{"formula": "BiNiO(AsO4)", "sg": "P-1", "case": "(001) surface", "xc": "r²SCAN+U+rVV10", "surface energy γ [J/m^2]": 0.88}
{"formula": "TaVO5", "sg": "P4/n", "case": "(001) surface plane", "xc": "r2SCAN", "surface energy γ [J/m^2]": 0.51}